With r2SCAN+rVV10, we obtain for a neutral Fe vacancy in La3Fe2Cu2Si4 (Immm) (33-atom cell, from the pure elements) (remark: doubtful: it includes the strain energy of another functional's geometry) a formation energy E_f of 0.85 eV.
With HSE06 hybrid DFT, we obtain for a (010)-oriented film of Ba2S3Y (~13 Å thick, indexed on the ordered crystal's axes) an E_vac − EF of 2.26 eV.
Calculations on the (001) surface plane of monoclinic AgCaGa4 (C2/m, no. 12) (15.5 Å slab) with r2SCAN meta-GGA yield a surface energy γ of 0.99 J/m^2.
With GW (G0W0@HSE06), we obtain for substitutional germanium on the silicon site (site 1 of 3) in HP2-silicon disulfide (P2_1/c, no. 14) (1 out of 12) a calculated max. energy gap near EF of 4.505 eV and a calculated occupied-unoccupied gap of 4.505 eV.
With r2SCAN meta-GGA, we obtain for monoclinic Ge2Sb2SeTe4 (Cm, no. 8) a shortest interatomic distance of 2.584 Å.
Calculations on the (100) surface plane of tetragonal Nb8Sn (I4/mmm, no. 139) (9.8 Å slab) with HSE12 yield an E_vac − EF of 3.82 eV.
Calculations on the (100) surface of Ru2CuO6 (P42/mnm) (6.7 Å film) with MACE-MPA-0 (machine-learned potential) yield a surface energy γ of 0.77 J/m^2.
Calculations on monoclinic ordered Cd0.4Zn0.6S0.2Se0.8 (C2, no. 5) with GGA-PBEsol yield a mean atomic volume of 23.8 Å^3/atom.
With DD-RSH-CAM, we obtain for monoclinic As2Ga2ORb2 (C2/m, no. 12) a calculated electronic band gap of 2.02 eV.
Calculations on the (10-10) surface of Hf2Si (P-62m) (6.3 Å film) with r2SCAN meta-GGA yield a density of states within about 0.2 eV of the Fermi energy of 1.184 states/eV per atom.
With GGA-PBEsol, we obtain for the (110) surface plane of cubic AlGeNi (F-43m, no. 216) (5.9 Å slab) a density of states within about 0.2 eV of the Fermi energy of 0.423 states/eV per atom.
Calculations on the (001) surface plane of beta-sodium tetrahydroborate (P4_2/nmc, no. 137) (11.6 Å slab) with BEEF-vdW yield a VBM depth below vacuum of 7.30 eV.